Calculated properties

We ran PBEsol on Mg2CdZnO4 (P4mm) and found that its electron effective mass m* is 0.25 mₑ.

When IrAlF₆ (R3̄, No. 148) is calculated with mBEEF, the electron effective mass m* is 3.08 mₑ.

We ran r²SCAN+D4 on Zn₃Cd₃MgS₇ (R3m, No. 160) and found that its electron effective mass m* is 0.20 mₑ.

We ran r2SCAN on CdGa4Sb4Se (R3m) and found that its electron effective mass m* is 0.03 mₑ.

We ran HSE06+D3(BJ) on Bi4S4I3Cl (P3m1) and found that its electron effective mass m* is 0.80 mₑ.

When VCsOCl₄ (C2, No. 5) is calculated with PBEsol (remark: doubtful), the electron effective mass m* is 2.76 mₑ.

When Rb2InAlS4 (P2/m) is calculated with optPBE-vdW, the electron effective mass m* is 0.37 mₑ.

We ran PBEsol on Cs2Mg2CuAgSe4 (C2/m) and found that its electron effective mass m* is 0.37 mₑ.

When B₆AsP₃Sb₂ (P1, No. 1) is calculated with optB86b-vdW, the electron effective mass m* is 0.30 mₑ.

When Li₃NaCl₃Br (Pm3̄m, No. 221) is calculated with BEEF-vdW, the electron effective mass m* is 0.44 mₑ.

When Ca2V2O7 (C2/m) is calculated with r²SCAN-L (remark: doubtful), the electron effective mass m* is 2.15 mₑ.

We ran EV93 on NaIn2Br3 (Immm) and found that its electron effective mass m* is 0.50 mₑ.

When HgMg₂N₂ (C2/m, No. 12) is calculated with HSE06, the electron effective mass m* is 0.30 mₑ.

When Sn2Pb2STe2Se (Pm) is calculated with HSE06 (remark: doubtful), the electron effective mass m* is 0.21 mₑ.

When Ca₂SiO₄ (C2S) (P2₁/m, No. 11) is calculated with r²SCAN+D3(BJ)-ATM, the electron effective mass m* is 0.47 mₑ.

When ZrGeO₄ (zirconium germanate) (Pmn2₁, No. 31) is calculated with PBEsol, the electron effective mass m* is 0.39 mₑ.